First-principles data

## pristine Ru(0001), full inhibitor layer of octylphosphonic acid (bound by OctPO3H2 → PC8H18O3* + ½ H2), 1.57 nm² periodic slab, molecular surface concentration 5.7 nm⁻²
r²SCAN+rVV10 results
remark: some protons have moved
E_vac − E_F: 2.75 eV